Simulation summary

- hydroxylated α-Al2O3(0001), with 15.3 bridging OH per nm², O atom (in a molecule with no bond to the surface; bonded to C and Si; one of 4 alike) of intact adsorbed Si(OEt)4, coverage 0.73 per nm²: r2SCAN ΔSCF on r2SCAN+rVV10 geometries (remark: its lab check passed, but had no case like this) O 1s BE (vs. E$_{vac}$ of the adsorbate-free surface, one-point calibration to experiment) 537.03 eV, O 1s CLS relative to the substrate component 2.79 eV, initial-state contribution to the substrate-referenced oxygen 1s binding-energy shift 2.09 eV, relaxation contribution to the O 1s chemical shift with respect to the substrate peak 0.70 eV